DFT results

ZrCuGeAs (P4/nmm), r2SCAN structure
functional: HSE06 + Boltzmann transport with a constant relaxation time
remark: the same calculation in r2SCAN missed its lab check on Hall coefficients for a constant mean free path; a component's sign depends on the scattering that is assumed; so anisotropic that a polycrystal's value can lie far from the mean
weak-field ordinary Hall coefficient at 295 K with the magnetic field along the a axis: -10.4 ×10⁻¹⁰ m³/C
R_H (ordinary, B → 0, B ∥ c, T = 295 K, negative if electron-like): 4.03 ×10⁻¹⁰ m³/C
295 K ordinary Hall coeff. (low field, avg. over directions, − for electrons, + for holes): -5.61 ×10⁻¹⁰ m³/C

tetragonal Ca2Au2Pb (P4/mbm, tetragonal), after r2SCAN structural relaxation
functional: HSE06 + Boltzmann transport with a constant relaxation time
remark: the same calculation in r2SCAN missed its lab check on Hall coefficients for a constant mean free path; the mean Hall coefficient's sign depends on the scattering that is assumed
weak-field ordinary Hall coefficient at 295 K with the magnetic field along the a axis: -0.068 ×10⁻¹⁰ m³/C
R_H (ordinary, B → 0, B ∥ c, T = 295 K, negative if electron-like): 4.03 ×10⁻¹⁰ m³/C
295 K ordinary Hall coeff. (low field, avg. over directions, − for electrons, + for holes): 1.30 ×10⁻¹⁰ m³/C

LuPt2B (P6222), r2SCAN structure
functional: PBEsol + Boltzmann transport with a constant relaxation time
remark: the same calculation in r2SCAN missed its lab check on Hall coefficients for a constant mean free path; the mean Hall coefficient's sign depends on the scattering that is assumed
weak-field ordinary Hall coefficient at 295 K with the magnetic field along the a axis: -6.81 ×10⁻¹⁰ m³/C
R_H (ordinary, B → 0, B ∥ c, T = 295 K, negative if electron-like): 5.75 ×10⁻¹⁰ m³/C
295 K ordinary Hall coeff. (low field, avg. over directions, − for electrons, + for holes): -2.63 ×10⁻¹⁰ m³/C

B33 ZrAl, r2SCAN-optimized geometry with lattice parameters a < c < b
functional: r2SCAN + Boltzmann transport with a constant mean free path
remark: this method missed its lab check; so anisotropic that a polycrystal's value can lie far from the mean
weak-field ordinary Hall coefficient at 295 K with the magnetic field along the a axis: 12.2 ×10⁻¹⁰ m³/C
ordinary low-field Hall coefficient R_H for B ∥ b at 295 K (negative for electrons): 1.28 ×10⁻¹⁰ m³/C
R_H (ordinary, B → 0, B ∥ c, T = 295 K, negative if electron-like): 1.34 ×10⁻¹⁰ m³/C
295 K ordinary Hall coeff. (low field, avg. over directions, − for electrons, + for holes): 4.93 ×10⁻¹⁰ m³/C

Sc2RuIn (P4/mmm), r2SCAN structure
functional: HSE06 + Boltzmann transport with a constant mean free path
remark: the same calculation in r2SCAN missed its lab check
weak-field ordinary Hall coefficient at 295 K with the magnetic field along the a axis: 2.66 ×10⁻¹⁰ m³/C
R_H (ordinary, B → 0, B ∥ c, T = 295 K, negative if electron-like): 9.52 ×10⁻¹⁰ m³/C
295 K ordinary Hall coeff. (low field, avg. over directions, − for electrons, + for holes): 4.95 ×10⁻¹⁰ m³/C

B2 TiOs (Pm-3m, cubic)
functional: RPBE + Boltzmann transport with electron-phonon scattering
remark: the same calculation in r2SCAN missed its lab check on Hall coefficients for a constant mean free path
295 K ordinary Hall coeff. (low field, − for electrons, + for holes): 12.7 ×10⁻¹⁰ m³/C
295 K carrier Hall mobility (phonon scattering only): 280 cm2/V·s

hexagonal TlBi2 (P6/mmm, hexagonal), after r2SCAN structural relaxation
functional: LAK + Boltzmann transport with a constant relaxation time
remark: the same calculation in r2SCAN missed its lab check on Hall coefficients for a constant mean free path; without dispersion, so weakly bound layers or chains may lie too far apart; the lattice has imaginary phonons at 295 K in one or more functionals; a component's sign depends on the scattering that is assumed
weak-field ordinary Hall coefficient at 295 K with the magnetic field along the a axis: 0.064 ×10⁻¹⁰ m³/C
R_H (ordinary, B → 0, B ∥ c, T = 295 K, negative if electron-like): -2.97 ×10⁻¹⁰ m³/C
295 K ordinary Hall coeff. (low field, avg. over directions, − for electrons, + for holes): -0.947 ×10⁻¹⁰ m³/C

Li2Ca2Ta3O10 (I4/mmm), r2SCAN structure
functional: HSE06 + Boltzmann transport with a constant relaxation time
remark: the same calculation in r2SCAN missed its lab check on Hall coefficients for a constant mean free path; so anisotropic that a polycrystal's value can lie far from the mean; numerically unsure, as it hardly conducts in one direction
weak-field ordinary Hall coefficient at 295 K with the magnetic field along the a axis: 11.5 ×10⁻¹⁰ m³/C
R_H (ordinary, B → 0, B ∥ c, T = 295 K, negative if electron-like): -13.2 ×10⁻¹⁰ m³/C
295 K ordinary Hall coeff. (low field, avg. over directions, − for electrons, + for holes): 3.28 ×10⁻¹⁰ m³/C

orthorhombic CaIrSn2 (Cmcm, orthorhombic), r2SCAN-optimized geometry with lattice parameters a < c < b
functional: r2SCAN + Boltzmann transport with a constant mean free path
remark: this method missed its lab check
weak-field ordinary Hall coefficient at 295 K with the magnetic field along the a axis: 0.288 ×10⁻¹⁰ m³/C
ordinary low-field Hall coefficient R_H for B ∥ b at 295 K (negative for electrons): 8.33 ×10⁻¹⁰ m³/C
R_H (ordinary, B → 0, B ∥ c, T = 295 K, negative if electron-like): 2.74 ×10⁻¹⁰ m³/C
295 K ordinary Hall coeff. (low field, avg. over directions, − for electrons, + for holes): 3.79 ×10⁻¹⁰ m³/C

YRh3Si2 (Imma), r2SCAN structure, axes c < a < b
functional: r2SCAN + Boltzmann transport with a constant relaxation time
remark: this method missed its lab check on Hall coefficients for a constant mean free path; a component's sign depends on the scattering that is assumed; so anisotropic that a polycrystal's value can lie far from the mean
weak-field ordinary Hall coefficient at 295 K with the magnetic field along the a axis: 12.1 ×10⁻¹⁰ m³/C
ordinary low-field Hall coefficient R_H for B ∥ b at 295 K (negative for electrons): 26.6 ×10⁻¹⁰ m³/C
R_H (ordinary, B → 0, B ∥ c, T = 295 K, negative if electron-like): 32.7 ×10⁻¹⁰ m³/C
295 K ordinary Hall coeff. (low field, avg. over directions, − for electrons, + for holes): 23.8 ×10⁻¹⁰ m³/C

orthorhombic ZrPtGe (Pnma, orthorhombic), geometry optimized at the r²SCAN level, axis convention b < a < c
functional: r2SCAN + Boltzmann transport with a constant mean free path
remark: this method missed its lab check; its Fermi surface is small, so slight doping could change this greatly; the bands' parts of the mean Hall coefficient nearly cancel, so unequal scattering could change even its sign
weak-field ordinary Hall coefficient at 295 K with the magnetic field along the a axis: -227 ×10⁻¹⁰ m³/C
ordinary low-field Hall coefficient R_H for B ∥ b at 295 K (negative for electrons): 44.6 ×10⁻¹⁰ m³/C
R_H (ordinary, B → 0, B ∥ c, T = 295 K, negative if electron-like): 119 ×10⁻¹⁰ m³/C
295 K ordinary Hall coeff. (low field, avg. over directions, − for electrons, + for holes): -21.1 ×10⁻¹⁰ m³/C

tetragonal LaNiAsO (P4/nmm, tetragonal), after r2SCAN structural relaxation
functional: r2SCAN + SOC + Boltzmann transport with a constant mean free path
remark: the same calculation in r2SCAN missed its lab check; the mean Hall coefficient's sign depends on the scattering that is assumed; so anisotropic that a polycrystal's value can lie far from the mean; numerically unsure, as it hardly conducts in one direction
weak-field ordinary Hall coefficient at 295 K with the magnetic field along the a axis: 0.824 ×10⁻¹⁰ m³/C
R_H (ordinary, B → 0, B ∥ c, T = 295 K, negative if electron-like): -0.966 ×10⁻¹⁰ m³/C
295 K ordinary Hall coeff. (low field, avg. over directions, − for electrons, + for holes): 0.228 ×10⁻¹⁰ m³/C

hexagonal ZrRhSn (P-62c, hexagonal), after r2SCAN structural relaxation
functional: r2SCAN + SOC + Boltzmann transport with a constant mean free path
remark: the same calculation in r2SCAN missed its lab check; so anisotropic that a polycrystal's value can lie far from the mean
weak-field ordinary Hall coefficient at 295 K with the magnetic field along the a axis: -9.02 ×10⁻¹⁰ m³/C
R_H (ordinary, B → 0, B ∥ c, T = 295 K, negative if electron-like): -18.8 ×10⁻¹⁰ m³/C
295 K ordinary Hall coeff. (low field, avg. over directions, − for electrons, + for holes): -12.3 ×10⁻¹⁰ m³/C

orthorhombic LaRhZn (Pnma, orthorhombic), geometry optimized at the r²SCAN level, axis convention b < a < c
functional: LAK + Boltzmann transport with a constant mean free path
remark: the same calculation in r2SCAN missed its lab check; a component's sign depends on the scattering that is assumed; so anisotropic that a polycrystal's value can lie far from the mean
weak-field ordinary Hall coefficient at 295 K with the magnetic field along the a axis: -9.93 ×10⁻¹⁰ m³/C
ordinary low-field Hall coefficient R_H for B ∥ b at 295 K (negative for electrons): -2.52 ×10⁻¹⁰ m³/C
R_H (ordinary, B → 0, B ∥ c, T = 295 K, negative if electron-like): -1.15 ×10⁻¹⁰ m³/C
295 K ordinary Hall coeff. (low field, avg. over directions, − for electrons, + for holes): -4.53 ×10⁻¹⁰ m³/C

IrSb (P63/mmc), r2SCAN structure
functional: r2SCAN + SOC + Boltzmann transport with a constant mean free path
remark: the same calculation in r2SCAN missed its lab check; the lattice has imaginary phonons at 295 K in one or more functionals; a component's sign depends on the scattering that is assumed
weak-field ordinary Hall coefficient at 295 K with the magnetic field along the a axis: -0.247 ×10⁻¹⁰ m³/C
R_H (ordinary, B → 0, B ∥ c, T = 295 K, negative if electron-like): 0.997 ×10⁻¹⁰ m³/C
295 K ordinary Hall coeff. (low field, avg. over directions, − for electrons, + for holes): 0.168 ×10⁻¹⁰ m³/C

orthorhombic Ti3Pt5 (Ibam, orthorhombic), r2SCAN-optimized geometry with lattice parameters a < c < b
functional: r2SCAN + Boltzmann transport with a constant relaxation time
remark: this method missed its lab check on Hall coefficients for a constant mean free path
weak-field ordinary Hall coefficient at 295 K with the magnetic field along the a axis: 2.06 ×10⁻¹⁰ m³/C
ordinary low-field Hall coefficient R_H for B ∥ b at 295 K (negative for electrons): 2.43 ×10⁻¹⁰ m³/C
R_H (ordinary, B → 0, B ∥ c, T = 295 K, negative if electron-like): 4.61 ×10⁻¹⁰ m³/C
295 K ordinary Hall coeff. (low field, avg. over directions, − for electrons, + for holes): 3.03 ×10⁻¹⁰ m³/C

cubic RbTe2O6 (Fd-3m, cubic), after r2SCAN structural relaxation
functional: r2SCAN + SOC + Boltzmann transport with a constant mean free path
remark: the same calculation in r2SCAN missed its lab check; its Fermi surface is small, so slight doping could change this greatly; the mean Hall coefficient's sign depends on the scattering that is assumed
295 K ordinary Hall coeff. (low field, − for electrons, + for holes): 45.8 ×10⁻¹⁰ m³/C

orthorhombic LiSr2Ge3 (Pnnm, orthorhombic), at the r2SCAN equilibrium geometry, lattice constants ordered c < a < b
functional: r2SCAN + Boltzmann transport with a constant mean free path
remark: this method missed its lab check; so anisotropic that a polycrystal's value can lie far from the mean; numerically unsure, as it hardly conducts in one direction
weak-field ordinary Hall coefficient at 295 K with the magnetic field along the a axis: 2.06 ×10⁻¹⁰ m³/C
ordinary low-field Hall coefficient R_H for B ∥ b at 295 K (negative for electrons): 16.2 ×10⁻¹⁰ m³/C
R_H (ordinary, B → 0, B ∥ c, T = 295 K, negative if electron-like): 29.7 ×10⁻¹⁰ m³/C
295 K ordinary Hall coeff. (low field, avg. over directions, − for electrons, + for holes): 16.0 ×10⁻¹⁰ m³/C

Heusler YPd2Pb (Fm-3m), r2SCAN structure
functional: LAK + Boltzmann transport with a constant relaxation time
remark: the same calculation in r2SCAN missed its lab check on Hall coefficients for a constant mean free path; the lattice has imaginary phonons at 295 K in one or more functionals
295 K ordinary Hall coeff. (low field, − for electrons, + for holes): 2.87 ×10⁻¹⁰ m³/C

tetragonal LaZn2Al2 (I4/mmm, tetragonal), after r2SCAN structural relaxation
functional: r2SCAN + Boltzmann transport with a constant mean free path
remark: this method missed its lab check; a component's sign depends on the scattering that is assumed
weak-field ordinary Hall coefficient at 295 K with the magnetic field along the a axis: 7.38 ×10⁻¹⁰ m³/C
R_H (ordinary, B → 0, B ∥ c, T = 295 K, negative if electron-like): 1.52 ×10⁻¹⁰ m³/C
295 K ordinary Hall coeff. (low field, avg. over directions, − for electrons, + for holes): 5.42 ×10⁻¹⁰ m³/C

cubic Hf2Rh (Fd-3m, cubic), after r2SCAN structural relaxation
functional: PBEsol + Boltzmann transport with a constant relaxation time
remark: the same calculation in r2SCAN missed its lab check on Hall coefficients for a constant mean free path; the mean Hall coefficient's sign depends on the scattering that is assumed; may not be converged
295 K ordinary Hall coeff. (low field, − for electrons, + for holes): 0.721 ×10⁻¹⁰ m³/C

CaCuBi (P63/mmc), r2SCAN structure
functional: r2SCAN + Boltzmann transport with a constant mean free path
remark: this method missed its lab check; without dispersion, so weakly bound layers or chains may lie too far apart; its Fermi surface is small, so slight doping could change this greatly; it has a gap, or nearly one, in some functional, so may be no metal; the mean Hall coefficient's sign depends on the scattering that is assumed; the bands' parts of the mean Hall coefficient nearly cancel, so unequal scattering could change even its sign; so anisotropic that a polycrystal's value can lie far from the mean
weak-field ordinary Hall coefficient at 295 K with the magnetic field along the a axis: -224 ×10⁻¹⁰ m³/C
R_H (ordinary, B → 0, B ∥ c, T = 295 K, negative if electron-like): 345 ×10⁻¹⁰ m³/C
295 K ordinary Hall coeff. (low field, avg. over directions, − for electrons, + for holes): -34.4 ×10⁻¹⁰ m³/C

klockmannite CuSe (P63/mmc), r2SCAN structure
functional: PBEsol + Boltzmann transport with a constant mean free path
remark: the same calculation in r2SCAN missed its lab check; so anisotropic that a polycrystal's value can lie far from the mean
weak-field ordinary Hall coefficient at 295 K with the magnetic field along the a axis: 4.92 ×10⁻¹⁰ m³/C
R_H (ordinary, B → 0, B ∥ c, T = 295 K, negative if electron-like): 7.76 ×10⁻¹⁰ m³/C
295 K ordinary Hall coeff. (low field, avg. over directions, − for electrons, + for holes): 5.87 ×10⁻¹⁰ m³/C

NbRh (P2/m), r2SCAN structure, axes b < a < c
functional: PBEsol + Boltzmann transport with a constant mean free path
remark: the same calculation in r2SCAN missed its lab check; the lattice has imaginary phonons at 295 K in one or more functionals
295 K ordinary Hall coeff. (low field, avg. over directions, − for electrons, + for holes): 0.570 ×10⁻¹⁰ m³/C